Calculated properties

We ran PBE+SOC on a (110)-cut slab of RuSc (thickness: approx. 9 Å) (remark: doubtful: the average over energy may be far from the value at the Fermi level itself, and can even change the other way) and found that its DOS near E_F (about ±0.2 eV) is 0.954 states/eV per atom. When ZrTiN (Pmn21) is calculated with PBE, the DOS near E_F (about ±0.2 eV) is 0.511 states/eV per atom, the VRH shear modulus G is 96.00 GPa, the polycrystalline Young's modulus (Hill) is 245.2 GPa, the VRH Poisson's ratio is 0.277, the longitudinal sound velocity v_l (polycrystalline) is 7.252 km/s and the v_t (polycrystal) is 4.028 km/s. When the (010) surface of TaTiSi2 (Cmmm) (11.1 Å film) is calculated with LDA, the DOS near E_F (about ±0.2 eV) is 0.595 states/eV per atom. We ran r2SCAN on TiZrGeSi3 (100) (C2) (t_film = 4.4 Å) and found that its DOS near E_F (about ±0.2 eV) is 0.424 states/eV per atom. When a (101)-cut slab of CuNi (≈8-Å-thick layer, film plane {111} in the underlying cubic frame, outermost Cu exchanged for Al) is calculated with LDA, the DOS near E_F (about ±0.2 eV) is 0.637 states/eV per atom. When Al5Ni2 (110) (C2/m) (t_film = 10.6 Å) is calculated with revPBE, the DOS near E_F (about ±0.2 eV) is 0.446 states/eV per atom. When Co2B (101) (I4/mcm) (t_film = 4.8 Å) is calculated with PBEsol, the DOS near E_F (about ±0.2 eV) is 1.232 states/eV per atom, the spin polarisation near the Fermi level is -67.77 % and the maximum atom-resolved spin moment is 1.137 μB. When Nb2CN (10-10) (R-3m) (t_film = 5.4 Å) is calculated with LDA, the DOS near E_F (about ±0.2 eV) is 0.476 states/eV per atom. When Nb3V2TaN6 (10-10) (P-62m) (t_film = 4.3 Å) is calculated with MS2, the DOS near E_F (about ±0.2 eV) is 0.789 states/eV per atom. We ran PBE on orthorhombic MoGe2 (100) (t_film = 6.3 Å) and found that its DOS near E_F (about ±0.2 eV) is 0.634 states/eV per atom. When Sn4Cu3Au (10-10) (P-3m1) (t_film = 3.7 Å) is calculated with PBE, the DOS near E_F (about ±0.2 eV) is 0.524 states/eV per atom. We ran PBE on PdPtGe2 (Pmc2_1) and found that its DOS near E_F (about ±0.2 eV) is 0.264 states/eV per atom. We ran PBE on TiHfGeSi3 (C2) and found that its DOS near E_F (about ±0.2 eV) is 0.330 states/eV per atom. We ran PBE on TaVO4 (I-4m2) and found that its DOS near E_F (about ±0.2 eV) is 0.381 states/eV per atom, its spin polarisation near the Fermi level is 89.78 % and its maximum atom-resolved spin moment is 2.045 μB. When Mo2Fe (11-20) (P-3m1) (t_film = 4.3 Å) is calculated with PBEsol, the DOS near E_F (about ±0.2 eV) is 1.298 states/eV per atom, the spin polarisation near the Fermi level is -4.06 % and the maximum atom-resolved spin moment is 2.214 μB. We ran r2SCAN on CuAu-type PtNi (101) (t_film = 4.3 Å) and found that its DOS near E_F (about ±0.2 eV) is 0.929 states/eV per atom, its spin polarisation near the Fermi level is -61.93 % and its maximum atom-resolved spin moment is 1.138 μB.